First-principles data

ZrGe2SiO8 [Cmmm]; r2SCAN; lattice constant a: 6.203 Å; unit-cell parameter b: 6.420 Å; lattice constant c: 5.907 Å; crystallographic density D_x: 5.542 g/cm3; mean NN distance: 1.863 Å; shortest interatomic distance: 1.768 Å
Ga2Al2NAs3 [Pm]; PET-MAD-S 1.6 (machine-learned potential); formation energy per atom: -0.38 eV per atom
InGaNAs [P3m1], (11-20) facet, 7.5 Å thick; r2SCAN; ionization energy: 5.29 eV
Ru2CoCu [Pmmm], (110) surface, 4.2 Å film; PW91 (remark: doubtful); electron work function: 5.10 eV